Computed values

We ran PBEsol on intermetallic Hf<sub>8</sub>NiCo<sub>3</sub> [P4/mmm, #123] and found that its density of states within about 0.4 eV of the Fermi level is 1.029 states/eV per atom, its spin polarisation near the Fermi level is -8.31 % and its largest spin moment on one atom is 0.543 μB.
When C<sub>3</sub>H<sub>5</sub>N<sub>9</sub> [P-1, #2] is calculated with HSE06+D3, the longest distance from N to its first shell of neighbours is 1.438 Å.
When Al5 As3 In1 P3 [P3m1, #156] (-2.25% strain applied along the [11-20] axis) is calculated with SevenNet-l3i5 (machine-learned potential), the energy relative to the unstrained cell is 3.311 meV/atom and the uniaxial stress, positive in tension is -2.057 GPa.
We ran HSE06 on CaNb2In4 [I4/mmm] and found that its elastic constant C33 is 201.1 GPa, its elastic constant C44 is 59.43 GPa, its Poisson's ratio (Hill average) is 0.247, its longitudinal speed of sound in a polycrystal is 4.825 km/s, its transverse speed of sound in a polycrystal is 2.797 km/s and its elastic Debye temperature is 328.9 K.
When intermetallic TaCu [Cmcm, #63] is calculated with HSE06, the theoretical band gap is 0.0 eV.
When the barium calcium titanium oxide Ba<sub>3</sub>CaTi<sub>4</sub>O<sub>10</sub> [I4/mmm, #139] is calculated with r2SCAN+SOC, the net magnetic moment is 0.0 μB/atom.
We ran HSE06+D3 on C<sub>4</sub>H<sub>4</sub>N<sub>8</sub>O<sub>2</sub> [P2<sub>1</sub>/c, #14] (-1.2% strain applied along the [001] axis) and found that its mean electron effective mass is 4.86 m_e.
When intermetallic ScPtNiGa [P6<sub>3</sub>mc, #186] is calculated with HSE06, the theoretical band gap is 0.0 eV.